HfO2(001) (monoclinic, clean surface), surface Hf atom (bonded to 6 O; 0.9 Å below the adsorbate-free surface's top heavy atom) beside reacted HCl (split into Cl (on Hf) and H (on O)), adsorbed at an areal density of 0.95/nm² / PBEsol ΔSCF on r2SCAN+rVV10 geometries (remark: its lab check passed, but had no case like this; the surface is metastable, as it has a lower form; other products may be lower; less sure for a transition metal in a compound) / Hf 4f7/2 binding energy shift relative to the substrate peak 0.06 eV
hydroxylated α-cristobalite SiO2(101) (single silanols, 4.9 OH/nm²), Hf atom (in Cl2HfO; bonded to O and 2 Cl, and to 2 O of the surface) of the adsorbed product of the step O-HfCl3* + O → O-HfOCl2* + Cl (earlier: HfCl4 binds at O-H and loses Cl as HCl), adsorbed at an areal density of 0.61/nm² / HSE06 ΔSCF on r2SCAN+rVV10 geometries (remark: not checked against measurements; the product may have lower forms; less sure, as electrons probably drifted into a level that the hole pulls down; less sure for a transition metal in a compound) / shift in Hf 4f7/2 core ionisation energy relative to hafnium attached to 4 Cl in HfCl4 gas -1.12 eV